Sc3RhPd2 in P4/mmm was studied in r2SCAN, where its permittivity at 633 nm (ε1) equals -4.2 and its permittivity at 633 nm (ε2) equals 8.0.